Computed values

r²SCAN with HSE06 band edges run on Ag1 Co1 O2 (P63/mmc), Li_Ag, 2a (0, 0, 0), allowed μ_i giving the lowest defect ΔH_f finished: ΔH_f (E_F = E_VBM + E_g/2) = 1.32 eV
HSE06 run on half-Heusler YPdSb (F-43m), Ge on Sb's site finished: (-1/0) defect level above the top of the valence band = 0.01 eV, (-1/0) defect level below the bottom of the conduction band = 0.42 eV
r²SCAN+rVV10 with HSE06 band edges run on ScI3 (R-3), interstitial Cu (remark: further charges may be stable) finished: (+1/+2) defect level above the top of the valence band = 0.18 eV, (+1/+2) defect level below the bottom of the conduction band = 2.86 eV, (0/+1) defect level above the top of the valence band = 2.44 eV, (0/+1) defect level below the bottom of the conduction band = 0.60 eV
r²SCAN+rVV10 run on Ba3TaAs3O (Pnma), (010) surface, ending in Ba over As finished: position of filled surface states above the valence band edge = 0.13 eV, half the trace of the surface stress tensor (tensile positive) = 0.6 N/m